First-principles data

| Compound | Theory | Remark | Energy of the substitutional H above the most stable state of H there [eV] | Energy of the interstitial H above the most stable state of H there [eV] |
|---|---|---|---|---|
| H diffusion along the fcc Ir Σ3[1-10](111) STGB | RPBE | the same calculation in r2SCAN missed its lab check | 0.48 | 0.00 |